First-principles data

## Ge/Sn-codoped ZrO2 in the antipolar Pbca phase, 3.12 cation% Ge and 3.12 cation% Sn, fully relaxed Zr30GeSnO64 supercell, one special quasi-random structure
r2SCAN+rVV10 results
average Bader charge of Ge: 2.48 e
average Bader charge of Zr: 2.69 e
average Bader charge of Sn: 2.60 e
average Bader charge of O: -1.34 e